DFT results

crystal, functional, TO phonon frequency at Γ [cm⁻¹], measured
cubic chromium mononitride, r2SCAN0, 446, -
sphalerite (zinc(II) sulfide), optB86b-vdW, 270, "zone-centre TO phonon = 271 cm⁻¹ (zincblende, 300 K)"